1. Si(100)-(2×1), with one NH2 and one H on each dimer, and every NH2 on the same side of the row, reaction N-H* + BCl3 → N-BCl2* + HCl (first ligand exchange), 1.18 nm² cell: r2SCAN+rVV10 (remark: its k-points omit Γ, so the gap may be too wide) highest occupied level of the slab (before the step, relative to vacuum) -4.53 eV, lowest unoccupied level of the slab (before the step, relative to vacuum) -3.02 eV, highest occupied level of the slab (after the step, with any gaseous product gone, relative to vacuum) -4.83 eV, lowest unoccupied level of the slab (after the step, with any gaseous product gone, relative to vacuum) -3.27 eV
2. rutile TiO2 with 1 Pb for Ti and 1 O vacancy in 16 formula units, lowest arrangement found, stress-free, space group Cm, the ideal rutile cell's axes a ≤ b: PBEsol (remark: not checked against measurements; the rutile cell is partly reconstructed; the rutile cell can't hold a distortion that may lower it) lattice constant a 4.637 Å, lattice constant b 4.637 Å, lattice constant c 2.953 Å, volume per formula unit 31.74 Å³, largest deviation of a cell angle from 90° 1.2 degrees
3. unimolecular decomposition of ZnCl(NH2)(g) to Zn(NH2)(g) and Cl(g): r2SCAN-D4//ωB97X-D3(BJ) (remark: not checked against measurements) bond dissociation energy at 0 K 4.55 eV
4. gaseous ReOBr⁻, doublet, anion of: bromooxorhenium: PBE0-D3(BJ)//ωB97X-D3(BJ) electronic energy of the quartet relative to the doublet 0.18 eV
5. 4H-SiC (P63mc), O on C's site, 4H polytype, hexagonal (h) C site, charge +2: HSE06 (partly with r2SCAN force constants) + T-matrix (remark: not checked against measurements; the defect's scattering is probably a little low; a weak resonance can come from the cell's size) resonant phonon-scattering frequency 5.7 THz
6. the reaction RuCp2(g) + 20 N2O(g) → Ru(s) + 10 CO2(g) + 5 H2(g) + 20 N2(g): rev-vdW-DF2 (remark: this method missed its lab check, putting depositions too far uphill) electronic reaction energy -46.17 eV, reaction free energy with each gas at 1 bar (200 °C) -57.38 eV, reaction free energy with each gas at 1 bar (300 °C) -59.37 eV, reaction free energy with each gas at 1 bar (400 °C) -61.40 eV
7. the reaction Ti(CH3CH(CH3)O)4(NH3)* → Ti(CH3CH(CH3)OH)(CH3CH(CH3)O)3(NH2)* on N/Ti-terminated TiN(100): harmonic transition-state theory on optB88-vdW//rev-vdW-DF2 (remark: the same calculation in rev-vdW-DF2 missed its lab check on barriers; only an estimate, as no saddle converged) log10 of the forward rate constant in s⁻¹ (200 °C) -0.7, log10 of the forward rate constant in s⁻¹ (300 °C) 1.7, log10 of the forward rate constant in s⁻¹ (400 °C) 3.5, log10 of the backward rate constant in s⁻¹ (300 °C) 7.1
8. zinc-blende GeSi (No. 216), Al substitutional on Ge (AlGe): HSE06 distance from the Al atom to its nearest neighbour, Si (charge 0) 2.40 Å, displacement of the Al atom from the lattice site (charge 0) 0.01 Å
9. polar orthorhombic (Pca21) HfO2 with Ce on 6.25% of the cation sites, clamped to the polar phase's (111) plane at -2% biaxial strain, in its own lowest orientation, one quasi-random Hf30Ce2O64 cell: HSE06 on r2SCAN+rVV10 geometries (remark: not checked against measurements) theoretical band gap (counting any defect levels) 4.11 eV
10. ZrO2 (polar orthorhombic, Pca2_1) co-doped with Y on 6.25% and Ce on 3.12% of cation sites, with charge-compensating vacancies on 1.56% of the O sublattice, unstressed, one Zr29Y2CeO63 SQS, uniform polarization inversion, SA-type oxygen displacement across the cation planes, Pbcm structure on the path: PBEsol (remark: not checked against measurements) switching barrier 136.4 meV per formula unit, energy of the reversed state relative to the start, with the dopants left in place 12.6 meV per formula unit, spontaneous polarization (half the charge switched along c) 68.3 μC/cm²
11. N_O in low-density a-InGaZnO4 (5.24 g/cm³), charge -1, as a nitride ion, with N bonded to Ga at 1.79 Å, Ga at 1.84 Å, Zn at 1.90 Å: r2SCAN (remark: a learned potential made the glass; in a larger cell the conduction band may take its electrons) highest harmonic wavenumber of the defect's atoms, with the host held 898 cm-1, Bader charge of that N -1.61 e
12. SrPd2Ge2 (No. 139), crystal structure from r2SCAN: HSE06 + Boltzmann transport with a constant relaxation time (remark: the same calculation in r2SCAN missed its lab check on Hall coefficients for a constant mean free path) ordinary weak-field Hall coefficient at 295 K (negative if electron-like) (field along a) 1.73 ×10⁻¹⁰ m³/C, ordinary weak-field Hall coefficient at 295 K (negative if electron-like) (field along c) 0.104 ×10⁻¹⁰ m³/C, ordinary weak-field Hall coefficient at 295 K (negative if electron-like) (averaged over directions) 1.19 ×10⁻¹⁰ m³/C
13. the reaction SiH2I* → SiHI* + H* on Si-terminated TiSi(210) (axes b < c < a): rev-vdW-DF2 Si-H distance in the transition state (breaking bond) 1.72 Å, magnitude of the transition state's imaginary frequency (rigid slab) 145 cm-1, net Bader charge on the adsorbate in the transition state -0.64 e, zero-point correction to the forward barrier -0.04 eV
14. Cl atom elimination from ReO2Cl2 upon gas-phase electron capture to leave the ReO2Cl⁻ anion: PBE0-D3(BJ)//ωB97X-D3(BJ) (remark: not checked against measurements) thermochemical threshold energy at 0 K 0.90 eV
15. the reaction SiBrCl2* → SiCl2* + Br* on Si-terminated Mo3Si(110): r2SCAN+rVV10//rev-vdW-DF2 (remark: the same calculation in rev-vdW-DF2 missed its lab check) activation barrier from the adsorbed reactant 0.24 eV
16. atomic O adsorbed on fluorinated α-Al2O3(0001), with 15.3 bridging F per nm², adsorbate density 0.73 nm^-2: r2SCAN+rVV10 (remark: not checked against measurements; at best metastable, as a reacted form is lower in r2SCAN+rVV10) adsorption energy (negative if bound) -0.10 eV, adsorption energy (against half a free O2 molecule) 2.74 eV